| crystal | space group | case | method | remark | result |
|---|---|---|---|---|---|
| IrSi | Pnma | Ag migration by the vacancy mechanism, on Si's site, paired with a vacancy of Si, axes b < a < c | r2SCAN | - | Bader charge of Ag (at the transition state) -0.03 e; magnetic moment of Ag (at the transition state) 0 μB; relaxation volume (at the transition state) 5.0 Å³; shortest Ag-Si distance (at the transition state) 2.36 Å; shortest Ag-Ir distance (at the transition state) 2.59 Å |
| diamond cubic Si | Fd-3m | Au on Si's site next to interstitial vanadium (V, which isn't a vacancy), net spin 1 μB at charge +1 and 2 μB at charge 0 | HISS | may be a broken-symmetry spin state; the carrier changes its orbital on the way; from an extrapolated curve; such barriers missed their lab check, and real ones can be far lower | classical capture barrier from the configuration-coordinate curves (hole capture at charge 0) 0.18 eV |
| gallium arsenide | #216 | Mn substituting for Ga at the Ga-core Lomer edge dislocation, Burgers vector 1/2⟨110⟩, line along ⟨110⟩, glide plane (001), core structure: 5/7 ring, one defect per 16.0 Å of line | r2SCAN | not checked against measurements; the crystal between the cell's cores is strongly sheared | transition level above the bulk valence band (0/-1, in the bulk) 0.11 eV |
| homogeneous gas-phase protolytic reaction between GeH2I2 and HI producing GeHI3 and H2 | - | - | ωB97M-V//ωB97X-D3(BJ) | this method missed its lab check on activation energies | activation enthalpy at 298 K (from separated reactants, singlet path) 168.9 kJ/mol |
| beta-gallium oxide | - | Ga-site Li (Li_Ga), charge -1, spin 1/2, on the Ga site with 4 O at a mean 1.84 Å, about Cs symmetry, nucleus: Ga with 6 O at 1.93 to 2.12 Å, 4.7 Å from the atom with the most spin, mean of 2 alike | HSE06 | - | quadrupole coupling eQVzz/h of ⁶⁹Ga 12.8 MHz; field-gradient asymmetry η 0.08; net spin on the atom (in its Voronoi cell) 0.000 electrons |
| Zr(CH3)F3 on Al-terminated ZrAl3(110) with the ZrAl₃-type (D0₂₃) structure | - | - | rev-vdW-DF2 | - | longest Zr-F bond length within the adsorbate 2.13 Å |
| Pt(OH)4(H2O)2 + C2H7NO = Pt(C2H6NO)(OH)3(H2O) + 2 H2O (aqueous) | - | ligand, in any protonation state: ethanolamine | r2SCAN-D4/SMD//B3LYP-D4 with 12 explicit outer waters | not checked against measurements, and ωB97M-V/SMD's mean absolute error on binding constants is 2.5 log units | log10 of the equilibrium constant at 25 °C 12.8 |
| an extra Br atom in amorphous TiSi | - | in one cell, at the highest saddle of the easiest endless path, with nearby atoms Ti 2.40, Ti 2.42, Ti 2.47, Ti 2.68, Ti 3.00 Å away, without zero-point energy | RPBE on rescaled r2SCAN geometries | not checked against measurements; a site's energy may be too low, if the glass itself settled; a saddle's energy may be too low, if the glass itself settled; a most stable site has a host atom moved to another place, and a lower one may have been missed; for H in metallic glasses such barriers are mostly above the measured ones; a learned potential made the glass | activation energy of diffusion 3.00 eV |